r²SCAN gives TlCr3V2S8 [Cm, no. 8] an E_f of -1.08 eV atom⁻¹. r²SCAN gives La3Ni2Sn7 [Cmmm] an E_f of -0.66 eV atom⁻¹. HSE06 gives FeCr4VS8 [P2/m, no. 10] an E_f of -1.11 eV atom⁻¹. r²SCAN gives DyPd2Pb [Fm-3m, no. 225] an E_f of -0.76 eV atom⁻¹. r²SCAN+rVV10 predicts that EuBi2O4Cl [P4/mmm, no. 123] has an E_f of -2.10 eV atom⁻¹. r²SCAN+rVV10 gives Ca2CuZn2P3 [P3m1, no. 156] an E_f of -0.88 eV atom⁻¹. GGA-PBE gives sodium cyanate [P2_12_12_1, no. 19] an E_f of -0.92 eV atom⁻¹. HSE06 predicts that CsK3F4 [C2/m, no. 12] has an E_f of -2.75 eV atom⁻¹. r²SCAN gives rubidium tetrafluoroaluminate [P4/mmm, no. 123] an E_f of -3.65 eV atom⁻¹. HSE06 predicts that TiB4O8 [I4_1/a, no. 88] has an E_f of -2.60 eV atom⁻¹. r²SCAN+U gives FeMoO4 [I41md] an E_f of -1.83 eV atom⁻¹. In the lab, FeMoO4 (phase not stated) shows a formation enthalpy of -257.5 kcal/mol (298 K). HSE06 predicts that a-type potassium copper fluoride has an E_f of -2.32 eV atom⁻¹. GGA-PBE predicts that YNi4As2 [P42/mnm] has an E_f of -0.63 eV atom⁻¹. r²SCAN+U+rVV10 predicts that WHBr2 [Cmcm] has an E_f of -0.28 eV atom⁻¹. r²SCAN+rVV10 predicts that Sr2RhH5 [Pmn2_1, no. 31] has an E_f of -0.67 eV atom⁻¹. r²SCAN gives PtPbBi [P2_13, no. 198] an E_f of -0.20 eV atom⁻¹.